- trigonal MgZnO₂ in #156, P3m1-ordered, unlike-pair fraction 50%: rigid-ion Morse (force field) volume 12 Å^3/atom